Calculated properties

crystal & symmetry & case & theory & BSE core-exciton binding energy of the first N K-edge peak [eV] & linear dichroism in N K-edge XAS [Mb] \\
\hline
Al9O12(NO2)F2 & P-1 & element: N & BSE on r2SCAN & 7.8 & 22.47 \\
(NO)(SO2)(BF4) & P-1 & element: N & BSE on r2SCAN & 8.6 & 26.08 \\